First-principles data

W2MoGeSi5 (Cm) | PBE | formation energy from the elements: -0.31 eV per atom